compound, space group, case, method, ionization potential (IP) [eV]
monoclinic Sb₄Se₃Te₃(010) surface, C2/m, 4.1 Å film, PBE, 4.80